crystal  space group  system  method  remark  result
HgZnC4N4S4  P1  As substituting for S, 1 in 8  HSE06  doubtful: it includes the strain energy of another functional's geometry  ΔE$_{sub}$ 1.45 eV
Li$_{2}$S(11-20) slab  P6$_{3}$/mmc, hexagonal  film 9.7 angstroms in thickness  LDA  -  theoretical direct gap E$_{g}$,dir 3.111 eV